Simulation summary

Calculations on a Br substitutional on S in 2H-molybdenum disulphide [No. 194] (under the most favorable growth conditions for the defect) with r2SCAN+rVV10 with HSE06 band edges yield a formation energy with the Fermi level at midgap of 1.33 eV.